[DFT-r2SCAN] S substituting for Al at the coincidence interface of NiAl(110) with bcc Ta(110), energetically most stable site, one solute per 0.70 nm², matched 2:3 in surface cells, 0° rotated, Ta at 0.1% and 0.1% strain (remark: an idealized interface, with no sites tried inside the Ta): shortest S–Ni interatomic distance involving the solute = 2.08 Å, shortest S–Ta interatomic distance involving the solute = 2.36 Å, shortest S–Al interatomic distance involving the solute = 2.59 Å, Bader charge on the S solute atom = -1.34 e, volume of the Voronoi polyhedron around the S solute = 13.3 Å^3
[DFT-r2SCAN] sulfur substituting for silicon at the Σ5 (210)[001] symmetric tilt grain boundary in fluorite NiSi₂, most energetically favourable site, 1 impurity atom per 1.30 nm²: shortest S–Ni interatomic distance involving the solute = 2.30 Å, shortest S–Si interatomic distance involving the solute = 2.33 Å, Bader charge on the S solute atom = -0.96 e, volume of the Voronoi polyhedron around the S solute = 16.4 Å^3
[DFT-r2SCAN] S-for-Al substitution at the Σ5 (310)[001] symmetric tilt grain boundary in NiAl of CsCl type, most energetically favourable site, 1 impurity atom per 0.78 nm²: shortest S–Ni interatomic distance involving the solute = 2.24 Å, shortest S–Al interatomic distance involving the solute = 2.45 Å, volume of the Voronoi polyhedron around the S solute = 12.8 Å^3